First-principles data

PBEsol predicts that a thin film exposing the (001) face of Lu₂ZrO₅ (approximately 11 Å thick, indexed in the ordered unit cell, with Sc on the outermost Lu sites) has a mean distance to the nearest neighbour of 2.032 Å, a height between the outermost atoms of 8.711 Å and a distance from a replaced site to the nearest atom of the rest of the film of 1.885 Å. HSE06 predicts that a thin film exposing the (111) face of Rh₃Ga (roughly 13 Å in thickness, outermost Ga sites occupied by Al) has a density of states within about 0.2 eV of the Fermi level of 0.624 states/eV per atom. HSE06 predicts that a (112̄0)-oriented ordered In₀.₂Al₀.₈P₀.₈As₀.₂ surface [R3m, No. 160] (7.9 Å thick) has a mean distance to the nearest neighbour of 2.363 Å, a distance between the film's outermost nuclei of 6.781 Å and a shortest distance between two atoms of 2.315 Å. PET-OMat-S (machine-learned potential) predicts that the neutral point defect Cuᵢ in ordered InP₀.₂₅As₀.₅Sb₀.₂₅ [P1, No. 1] (supercell size: 32 atoms, reference: pure elements) has a defect formation energy of 0.9 eV. HSE06 predicts that a (100)-oriented BaMgAu₂Zn surface [I4̄m2, No. 119] (4.3 Å thick) has a density of states within about 0.2 eV of the Fermi level of 0.352 states/eV per atom. HSE06 predicts that Sn₃Ge₈Si [Pmm2, No. 25] has a calculated gap between filled and empty levels of 0.046 eV. BEEF-vdW predicts that a (311)-oriented fluorite-type PtAl₂ surface [Fm3̄m, No. 225] (7.1 Å thick) has a work function of 4.7 eV. vdW-DF2 gives Zr₅NbB₅ [C2/m, No. 12] a calculated band gap of 0.0 eV. HSE06 predicts that a (110)-oriented MgY₂Ag surface [P4/mmm, No. 123] (10.4 Å thick) has a work function of 3.6 eV. PBEsol predicts that a (100)-oriented Fe₂IrRh₆ surface [C2/m, No. 12] (12.4 Å thick) has a surface energy of 2.6 J/m². N12 predicts that a (112̄0)-oriented ordered ZnS₀.₄Se₀.₂Te₀.₄ surface [R3m, No. 160] (8.1 Å thick) has a calculated smallest direct gap of 2.024 eV. HSE06 predicts that a (100) film of Rh6CoPt2 (about 11 Å thick (on the ordered crystal's own axes)) (remark: doubtful) has a work function of 4.5 eV. PBEsol+DMFT gives the point defect Cd(Al) (13-fold site) in beta-Mn₃Al₉Si (1 in every 18 substituted) a largest lasting moment of a d shell in the paramagnet of 1.094 μB and a largest instantaneous moment of a d shell of 2.175 μB. rSCAN gives Sn₃WSe₈ [P3̄m1, No. 164] (remark: doubtful: it includes the strain energy of another functional's geometry) an energy of mixing from SnSe2 and WSe2 in the P-3m1 structure of 44.53 meV/atom. HSE06 predicts that a (100)-oriented Ag₂TeI₄ surface [I4/m, No. 87] (12.0 Å thick) has an electron affinity of 4.9 eV. optPBE-vdW gives a (112̄0)-oriented SrAgIn₂ surface [R3̄m, No. 166] (7.0 Å thick) a surface energy of 0.7 J/m².